First-principles data

DFT-r2SCAN run on ScInN2 [R-3m] finished: mean electron mass = 0.73 electron masses
DFT-r2SCAN run on BiAlSe3 [#161] finished: mean electron mass = 0.49 electron masses
LDA (VWN) run on 4H-silicon carbide [#186] finished: mean electron mass = 0.36 electron masses [observed: electron mass 0.36 m_e (4H, conductivity)]
GLLB-SC run on cubic perovskite lead metastannate, cell parameters taken from CaSnO3 finished: mean electron mass = 0.31 electron masses
DFT-PBE run on Mg3SSeTe [#156] finished: mean electron mass = 0.21 electron masses
DFT-r2SCAN run on Ba3ZrTi2O9 [Pmm2], -1% uniaxial strain along [001] finished: mean electron mass = 0.82 electron masses
DFT-PBE run on HfTiSnSiO8 [#119], under 16 GPa finished: mean electron mass = 2.04 electron masses
DFT-PBEsol run on In2Al5As7 [I-4m2] finished: mean electron mass = 0.08 electron masses
r2SCAN+rVV10 run on germanium nitride [#220] finished: mean electron mass = 0.21 electron masses
LAK run on Pb3HfTi2O9 [P4mm] finished: mean electron mass = 0.96 electron masses
DFT-PBEsol run on LaBiAl2O6 [#155] finished: mean electron mass = 0.32 electron masses
r2SCAN+rVV10 run on Y6ScGaN8 [#12] finished: mean electron mass = 0.25 electron masses
SCAN run on Cu2ZnZrSe4 [#121] finished: mean electron mass = 0.63 electron masses
DFT-PBEsol run on MgNi2O3 [P-3m1], -2% biaxial strain in the (0001) plane (remark: doubtful: the gap is so narrow that the bands may be inverted) finished: mean electron mass = 1.04 electron masses
GLLB-SC run on SnSi2O6 [#5], under 8 GPa finished: mean electron mass = 0.52 electron masses
vdW-DF run on ordered CdS0.5Se0.5 [#160] finished: mean electron mass = 0.08 electron masses